Simulation summary

1. SrCuTaS4 (space group P21/m): r2SCAN+rVV10 electron effective mass along a direction 2° from [101̄] 1.3 m₀, electron effective mass along a direction 20° from [101] 2.3 m₀, electron effective mass along b 3.4 m₀
2. orthorhombic CsPSeS₂ (space group Immm, No. 71): r2SCAN+rVV10 me* along c 0.90 m₀, electron effective mass me* along the a direction 1.1 m₀, electron effective mass along b 2.5 m₀
3. tetragonal Fr₂KZrOF₅ (space group I4mm, No. 107): DFT-r2SCAN electron effective mass in the ab plane 0.47 m₀, me* along c 0.39 m₀
4. orthorhombic SrAgAsO₄ (space group Cmcm, No. 63): DFT-r2SCAN me* along c 0.29 m₀, electron effective mass along b 0.43 m₀, electron effective mass me* along the a direction 0.50 m₀